{"formula": "Al6CuNiIr2", "sg": "Amm2, no. 38", "case": "at 10 gigapascals", "xc": "BEEF-vdW", "reflectance at 589 nm [%]": 44.39, "refractive index at 589 nm": 3.066, "extinction coefficient at 589 nm": 2.349, "refractive index at 193 nm": 1.912, "extinction coefficient at 193 nm": 2.416}
{"formula": "Li5HF4", "sg": "R-3m, no. 166", "xc": "HSE06", "computed smallest direct gap [eV]": 7.128}
{"formula": "Al2Bi2BaO7", "sg": "R32, no. 155", "case": "-1% [0001] uniaxial strain", "xc": "M06-2X", "computed band gap [eV]": 7.38}
{"formula": "Zn3HgMgS5", "sg": "Imm2, no. 44", "xc": "r2SCAN", "volume [Å³ per atom]": 21.3}
{"formula": "AlInZn3Se6", "sg": "R3, no. 146", "case": "(0001) biaxial strain, ε = +1.5%", "xc": "HSE06", "onset of strong absorption (10 per μm) [eV]": 3.697, "reflectance at 589 nm [%]": 19.10, "refractive index at 589 nm": 2.553, "extinction coefficient at 589 nm": 0.001, "refractive index at 193 nm": 2.360, "extinction coefficient at 193 nm": 1.604}
{"formula": "IrCoMoGe", "sg": "F-43m, no. 216", "xc": "rev-vdW-DF2", "energy of formation [eV per atom]": -0.04}
{"formula": "ZnCuCoTi", "sg": "F-43m, no. 216", "xc": "GAM", "computed band gap [eV]": 0.00}
{"formula": "SnGaFe", "sg": "Pmmm, no. 47", "xc": "r2SCAN", "remark": "not the ground state; doubtful", "computed band gap [eV]": 0.00}